Calculated properties

[r2SCAN with a full core hole] amorphous In-Ga-Zn oxide (In:Ga:Zn = 10:1:1), O atom (neighbours Zn at 2.02 Å (which has 4 O), In at 2.05 Å (5 O), In at 2.12 Å (6 O)), defect-free, quenched sample 6, 1 eV broadening, energy scale calibrated to ZnO's measured peak (remark: not checked against measurements; a learned potential made the glass): X-ray absorption cross-section σ at O K-edge peak 1 of 3 = 0.89 Mb, peak absorption cross section at the oxygen K edge (2nd peak out of 3) = 0.98 Mb, O K-edge XANES peak cross-section (peak 3 of 3) = 0.45 Mb
[LAK with a full core hole on r2SCAN geometries] amorphous InGaZnO4 (cooled at 3 K/ps), O atom (neighbours Ga at 1.85 Å (which has 4 O), Ga at 2.04 Å (5 O), Ga at 2.19 Å (5 O), In at 2.19 Å (7 O)), defect-free, quenched sample 7, 1 eV broadening, energy scale calibrated to ZnO's measured peak (remark: not checked against measurements; a learned potential made the glass): X-ray absorption cross-section σ at O K-edge peak 1 of 3 = 1.06 Mb, peak absorption cross section at the oxygen K edge (2nd peak out of 3) = 0.82 Mb, O K-edge XANES peak cross-section (peak 3 of 3) = 0.38 Mb